HSE06 predicts that a (001) thin film of Sc3Zr2Co2 (film thickness ~15 Å, plane indexed on the ordered lattice, Lu replacing the outermost Sc atoms) has a WF of 2.64 eV.
PBEsol predicts that a (110) thin film of Ca2Sn2AsP (≈12-Å-thick layer) has a WF of 3.91 eV.
PBEsol predicts that the TiSbTe(001) surface (Immm, No. 71) (thickness t = 12.9 Å) has a WF of 4.68 eV.
r2SCAN+SOC predicts that the Sc4Ir2Si(0001) surface (R-3m, No. 166) (thickness t = 14.6 Å) has a WF of 2.62 eV.
MGGAC gives the TaVGe(010) surface (Pnma, No. 62) (thickness t = 6.8 Å) a WF of 4.36 eV.
PBEsol gives the V8Ni(100) surface (I4/mmm, No. 139) (thickness t = 8.7 Å) (remark: doubtful: the cells may be in different spin or electronic states, so their differences needn't come from the stated change) a WF of 3.90 eV.
r2SCAN gives a (100) thin film of Fe2Co3Ni2 (film thickness ~8 Å, plane indexed on the ordered lattice, Mn replacing the outermost Fe atoms) a WF of 3.73 eV.
PBEsol predicts that the BaCaSi(100) surface (Pnma, No. 62) (thickness t = 12.7 Å) has a WF of 3.61 eV.
r2SCAN gives the Fe5Co3(100) surface (I4/mmm, No. 139) (thickness t = 5.9 Å) a WF of 4.87 eV.
HSE06 predicts that a (10-10) thin film of Y4PdZn2Al (thickness ≈ 7 Å, indexed as {211} in the underlying cubic cell, Sn substituted for the outermost Al) has a WF of 3.23 eV.
rVV10 predicts that a two-dimensional crystal of Hf3SnSe8 (P2/m, No. 10) (1 layer thick) has a WF of 5.89 eV.
LDA gives the TiAu2Al(110) surface (P4/mmm, No. 123) (thickness t = 8.6 Å) a WF of 4.63 eV.